1. bare Mo(110) versus methylated amorphous SiO2 (SiOCH model) with 2.8 Si-CH3 per nm² and 1.4 OH per nm², initial uptake of MoO2Cl2 after the inhibitor (dimethylamino)trimethylsilane (100 Pa; a full layer wherever it stays), precursor supplied at 10 Pa: transition-state theory on rev-vdW-DF2//r²SCAN+rVV10 (no better than guessing on published processes) (remark: this method missed its lab check on sticking probabilities; first steps on ideal surfaces, not a film's selectivity; one patch of a glass that a learned potential made; the slab may have a lower form; this approach missed its lab check on selectivity; uptake on Mo(110) may be too high) log10 of the uptake rate on Mo(110) over that on SiOCH (250 °C) 10.9, log10 of the uptake rate on Mo(110) over that on SiOCH (400 °C) 9.4, log10 of the uptake rate on Mo(110) over that on SiOCH (550 °C) 8.4